Calculations on orthorhombic ZnPtCe in Pnma, orthorhombic with DFT (r2SCAN) yield a cerium 5d occupation number per atom of 2.4, a band center ε_5d − EF of occupied Ce states of -2.67 eV, a cerium 4f occupation number per atom of 1.2, a band center ε_4f − EF of occupied Ce states of -0.30 eV, a platinum 5d occupation number per atom of 9.0 and a band center ε_5d − EF of occupied Pt states of -3.49 eV.
With DFT (r2SCAN), we obtain for Rh2SnBi in P-6m2 a rhodium 4d occupation number per atom of 8.5, a band center ε_4d − EF of occupied Rh states of -2.45 eV, a tin 5s occupation number per atom of 1.4, a band center ε_5s − EF of occupied Sn states of -7.74 eV, a tin 5p occupation number per atom of 2.4 and a band center ε_5p − EF of occupied Sn states of -3.26 eV.
Calculations on orthorhombic HgCa₂Sb in Amm2, orthorhombic with r2SCAN+rVV10 yield a mercury 5d occupation number per atom of 9.9, a band center ε_5d − EF of occupied Hg states of -7.84 eV, an antimony 5s occupation number per atom of 1.8, a band center ε_5s − EF of occupied Sb states of -9.51 eV, an antimony 5p occupation number per atom of 4.9 and a band center ε_5p − EF of occupied Sb states of -2.39 eV.
Calculations on FeTeS in Pmn21 with DFT (r2SCAN) yield an iron 3d occupation number per atom of 7.0, an occupied Fe 3d band center relative to the valence band maximum of -1.46 eV, a tellurium 5s occupation number per atom of 1.8, an occupied Te 5s band center relative to the valence band maximum of -12.12 eV, a tellurium 5p occupation number per atom of 3.9 and an occupied Te 5p band center relative to the valence band maximum of -4.19 eV.
Calculations on trigonal Ta₁₀Ge₆B in P3̄1m, trigonal with DFT (r2SCAN) yield a boron 2p occupation number per atom of 2.6 and a band center ε_2p − EF of occupied B states of -3.68 eV.
Calculations on orthorhombic Al₂InRh₂NiHf₃ in Amm2, orthorhombic with DFT (r2SCAN) yield a hafnium 5d occupation number per atom of 2.9, a band center ε_5d − EF of occupied Hf states of -2.57 eV, a nickel 3d occupation number per atom of 8.9, a band center ε_3d − EF of occupied Ni states of -2.14 eV, a rhodium 4d occupation number per atom of 8.3 and a band center ε_4d − EF of occupied Rh states of -3.07 eV.
Calculations on tetragonal PdDy₂BaO₅ in P4/mbm, tetragonal with DFT (r2SCAN) yield a barium 5p occupation number per atom of 5.9, an occupied Ba 5p band center relative to the valence band maximum of -11.45 eV, a dysprosium 5d occupation number per atom of 1.3, an occupied Dy 5d band center relative to the valence band maximum of -3.07 eV, a palladium 4d occupation number per atom of 8.6 and an occupied Pd 4d band center relative to the valence band maximum of -2.46 eV.
Calculations on Sr2Zn7Ga in P-4m2 with DFT (r2SCAN) yield a zinc 3d occupation number per atom of 10, a band center ε_3d − EF of occupied Zn states of -7.39 eV, a gallium 4s occupation number per atom of 1.7, a band center ε_4s − EF of occupied Ga states of -6.16 eV, a gallium 4p occupation number per atom of 3.4 and a band center ε_4p − EF of occupied Ga states of -2.47 eV.
Calculations on filled skutterudite Os₄PrAs₁₂ with DFT (r2SCAN) yield a praseodymium 5d occupation number per atom of 2.1, an osmium 5d occupation number per atom of 7.1, a band center ε_5d − EF of occupied Os states of -2.14 eV, an arsenic 4s occupation number per atom of 1.6, a band center ε_4s − EF of occupied As states of -10.76 eV and an arsenic 4p occupation number per atom of 3.3.
Calculations on HoVB4 in Pbam with DFT (r2SCAN) yield a holmium 5d occupation number per atom of 2.1, a band center ε_5d − EF of occupied Ho states of -3.67 eV, a vanadium 3d occupation number per atom of 3.8, a band center ε_3d − EF of occupied V states of -2.24 eV, a boron 2p occupation number per atom of 2.5 and a band center ε_2p − EF of occupied B states of -4.13 eV.
With r2SCAN+rVV10, we obtain for triclinic C₂₄H₁₂N₂S₂ in P1̄, triclinic a sulfur 3p occupation number per atom of 3.6 and an occupied S 3p band center relative to the valence band maximum of -3.74 eV.
With DFT (r2SCAN), we obtain for orthorhombic Cu₂Pd₅Ni in Pbam, orthorhombic a nickel 3d occupation number per atom of 8.6, a band center ε_3d − EF of occupied Ni states of -2.23 eV, a palladium 4d occupation number per atom of 9.4, a band center ε_4d − EF of occupied Pd states of -2.66 eV, a copper 3d occupation number per atom of 9.8 and a band center ε_3d − EF of occupied Cu states of -2.14 eV.
With DFT (r2SCAN), we obtain for Y2Cu4InGa3 in P-4m2 an yttrium 4d occupation number per atom of 2.1, a band center ε_4d − EF of occupied Y states of -2.23 eV, a copper 3d occupation number per atom of 9.7, a band center ε_3d − EF of occupied Cu states of -3.35 eV, an indium 5s occupation number per atom of 1.1 and a band center ε_5s − EF of occupied In states of -6.10 eV.
With DFT (r2SCAN), we obtain for tetragonal Sn₄AgRh₃Sr₂ in P4̄m2, tetragonal a tin 5p occupation number per atom of 2.9 and a band center ε_5p − EF of occupied Sn states of -2.81 eV.
With DFT (r2SCAN), we obtain for CrPt3Cu2 in Cmmm a chromium 3d occupation number per atom of 4.9, a band center ε_3d − EF of occupied Cr states of -2.24 eV, a platinum 5d occupation number per atom of 9.1, a band center ε_5d − EF of occupied Pt states of -3.47 eV, a copper 3d occupation number per atom of 9.7 and a band center ε_3d − EF of occupied Cu states of -2.45 eV.
Calculations on tetragonal RuLaAs₂ in I4/mmm, tetragonal with DFT (r2SCAN) yield a lanthanum 5d occupation number per atom of 2.1, a lanthanum 4f occupation number per atom of 0.2, a band center ε_4f − EF of occupied La states of -1.85 eV, a ruthenium 4d occupation number per atom of 7.5, a band center ε_4d − EF of occupied Ru states of -2.54 eV and an arsenic 4s occupation number per atom of 1.5.